First-principles data

r²SCAN+rVV10 run on Cu2CaGe2 [I4/mmm, #139] finished: net magnetization = 0.00 μB/atom
r²SCAN+D4 run on POCl3 [Pnma, #62] finished: lattice energy (E_latt) = 55.0 kJ mol⁻¹